According to r2SCAN with spin–orbit coupling, free carriers (electrons) in Ba1 In2 Te4 [#66] has a Seebeck coefficient S at T = 300 K and doping concentration 1e+18 cm⁻³ of -333 uV/K, a Seebeck coefficient S at T = 300 K and doping concentration 1e+19 cm⁻³ of -152 uV/K and a Seebeck coefficient S at T = 300 K and doping concentration 1e+20 cm⁻³ of -50 uV/K.

According to HSE06 with spin–orbit coupling, free carriers (electrons) in Ag1 In1 S4 Zn2 [#121] has a Seebeck coefficient S at T = 300 K and doping concentration 1e+18 cm⁻³ of -281 uV/K, a Seebeck coefficient S at T = 300 K and doping concentration 1e+19 cm⁻³ of -112 uV/K and a Seebeck coefficient S at T = 300 K and doping concentration 1e+20 cm⁻³ of -30 uV/K.

At the HSE06 with spin–orbit coupling level, electrons in Ca2Hf7O16 [R-3] shows a Seebeck coefficient S at T = 300 K and doping concentration 1e+18 cm⁻³ of -731 uV/K, a Seebeck coefficient S at T = 300 K and doping concentration 1e+19 cm⁻³ of -533 uV/K, a Seebeck coefficient S at T = 300 K and doping concentration 1e+20 cm⁻³ of -334 uV/K and a Seebeck coefficient S at T = 300 K and doping concentration 1e+21 cm⁻³ of -130 uV/K.

At the HSE06 with spin–orbit coupling level, free carriers (electrons) in CsC4O3N2H4I [#2] (remark: The electrons are so heavy that they may hop rather than move in bands, which the calculation assumes) shows a Seebeck coefficient S at T = 300 K and doping concentration 1e+18 cm⁻³ of -683 uV/K, a Seebeck coefficient S at T = 300 K and doping concentration 1e+19 cm⁻³ of -485 uV/K, a Seebeck coefficient S at T = 300 K and doping concentration 1e+20 cm⁻³ of -286 uV/K and a Seebeck coefficient S at T = 300 K and doping concentration 1e+21 cm⁻³ of -82 uV/K.

At the HSE06 with spin–orbit coupling level, holes in Al1 B2 In1 O6 [#148] shows a Seebeck coefficient S at T = 300 K and doping concentration 1e+18 cm⁻³ of 784 uV/K, a Seebeck coefficient S at T = 300 K and doping concentration 1e+19 cm⁻³ of 586 uV/K, a Seebeck coefficient S at T = 300 K and doping concentration 1e+20 cm⁻³ of 389 uV/K and a Seebeck coefficient S at T = 300 K and doping concentration 1e+21 cm⁻³ of 203 uV/K.

According to HSE06 with spin–orbit coupling, holes in Ag1 Al1 Se2 [#84] has a Seebeck coefficient S at T = 300 K and doping concentration 1e+18 cm⁻³ of 513 uV/K, a Seebeck coefficient S at T = 300 K and doping concentration 1e+19 cm⁻³ of 316 uV/K, a Seebeck coefficient S at T = 300 K and doping concentration 1e+20 cm⁻³ of 139 uV/K and a Seebeck coefficient S at T = 300 K and doping concentration 1e+21 cm⁻³ of 35 uV/K.

At the HSE06 with spin–orbit coupling level, free carriers (electrons) in Ag1 Cd1 Cu1 S4 Si1 [#82] shows a Seebeck coefficient S at T = 300 K and doping concentration 1e+18 cm⁻³ of -304 uV/K, a Seebeck coefficient S at T = 300 K and doping concentration 1e+19 cm⁻³ of -129 uV/K and a Seebeck coefficient S at T = 300 K and doping concentration 1e+20 cm⁻³ of -34 uV/K.

At the HSE06 with spin–orbit coupling level, holes in tetragonal HfO2 shows a Seebeck coefficient S at T = 300 K and doping concentration 1e+18 cm⁻³ of 755 uV/K, a Seebeck coefficient S at T = 300 K and doping concentration 1e+19 cm⁻³ of 558 uV/K, a Seebeck coefficient S at T = 300 K and doping concentration 1e+20 cm⁻³ of 364 uV/K and a Seebeck coefficient S at T = 300 K and doping concentration 1e+21 cm⁻³ of 190 uV/K.